Crystal; Symmetry; Theory; Vibrational contribution to the free energy at 50 K [meV per atom]; Vibrational contribution to the free energy at 100 K [meV per atom]; Vibrational contribution to the free energy at 200 K [meV per atom]; Vibrational contribution to the free energy at 298 K [meV per atom]; Vibrational contribution to the free energy at 600 K [meV per atom]; Vibrational contribution to the free energy at 1000 K [meV per atom]
monoclinic calcium magnesium sulfide Ca5MgS6; C2/m; r2SCAN; 38; 35; 22; -3; -119; -331